[PET-OMat-S (machine-learned potential)] Si2GeN4(010) surface (P21/m), t_film = 7.4 Å: surface energy σ = 2.41 J/m^2
[r2SCAN] RbCu4S3 (P4/mmm), point defect Te_{S} (8-fold site), 1 out of 12 (remark: doubtful): D(E) averaged from about 0.4 eV below to about 0.4 eV above E_F = 0.391 states/eV per atom
[rSCAN] MoGeSi (I4mm), point defect W_{Mo}, x_W = 20%: D(E) averaged from about 0.4 eV below to about 0.4 eV above E_F = 0.151 states/eV per atom
[r2SCAN+rVV10] α′-Ag3In (Pm-3m), point defect Ge_{In}, 1 out of 8: ΔE_sub = 0.83 eV
[PBE+D3(BJ)] In3GaSe2TeS (P31m): orientationally averaged effective hole mass (harmonic average) = 0.159 m_0, energy of mixing ΔE_mix (reference states: In3GaSe2S2 and In3GaSe2Te2, both in space group P3m1) = -1.519 meV per atom
[PBE+D3(BJ)] In2SSe2 (Cm), sheet, 1 layer: E_f = -0.49 eV/atom
[PBE] TiNbAlC (P-6m2), (11-20) surface, 6.1 Å film: D(E) averaged from about 0.2 eV below to about 0.2 eV above E_F = 0.652 states/eV per atom
[r2SCAN] Pb2ZrTiO6 (Pm), point defect H_{i}⁰, 30-atom supercell, elemental reference states (remark: doubtful): formation energy E_f = 1.28 eV